[DFT-PBEsol] ordered MoSi₀.₅Ge₀.₅ (Cmmm, No. 65): DOS within ~0.2 eV of E_F = 0.824 states/eV per atom, average Fermi velocity = 5.311 10⁵ m/s, polycrystalline shear modulus in the Voigt-Reuss-Hill approximation = 59.07 GPa, Hill-averaged Young's modulus = 161.3 GPa, VRH Poisson's ratio = 0.366, speed of sound (longitudinal, polycrystalline) = 5.809 km/s
[rVV10] MoPtSe₄ (P-6m2, No. 187): atomic volume = 22.0 Å3/atom
[PET-OMat-S (machine-learned potential)] Ti₂InB₆ (R-3m, No. 166): atomic volume = 9.4 Å3/atom
[DFT-PBEsol] trigonal barium silicide, under biaxial strain of -1.5% in the (10-10) plane: DOS within ~0.2 eV of E_F = 0.386 states/eV per atom, average Fermi velocity = 5.838 10⁵ m/s, total energy per atom referenced to zero strain = 3.898 meV/atom, avg. in-plane stress (+ = tension) = -1.764 GPa
[SCAN+rVV10] TiCo₂Al₂ (I4/mmm, No. 139) (remark: doubtful: it relaxed to a cell whose proportions differ from the given one's by over 8%): DOS within ~0.2 eV of E_F = 0.529 states/eV per atom, spin polarization near the Fermi level = -26.63 %, maximum local spin moment = 1.560 Bohr magnetons
[r2SCAN+rVV10+SOC] Pb₃SeTe₂ (Immm, No. 71): atomic volume = 32.2 Å3/atom
[AM05] Nb₂Pt (I4/mcm, No. 140): formation energy = -0.39 eV/atom
[DFT-r2SCAN] Mo₂Co (I4/mcm, No. 140): mass per unit volume = 10.04 g/cm^3, average nearest-neighbor distance ⟨d_NN⟩ = 2.478 angstrom, a = 5.904 angstrom, unit cell dimension c = 4.761 angstrom, average nearest-neighbor distance at the 15-coordinate Mo site = 2.871 angstrom
[DFT-r2SCAN] Cd₂Zn₃S₂Se₃ (Imm2, No. 44), under biaxial strain of +0.5% in the (001) plane: longest Se–neighbour distance in the first coordination sphere = 2.631 angstrom, lattice strain Δd/d_0 of the (001) planes = -0.634 %
[DFT-r2SCAN] Ca2MoO5 (C2), at 6 GPa: atomic volume = 14.0 Å3/atom
[DFT-PBEsol] LaRu (Pm-3m, No. 221): computed VBM–CBM gap = 0.00 eV
[DFT-HSE06] Zr₂TaRh (P4/mmm, No. 123), lattice fixed to that of Ti₂TaRh: DOS within ~0.2 eV of E_F = 0.611 states/eV per atom, average Fermi velocity = 5.246 10⁵ m/s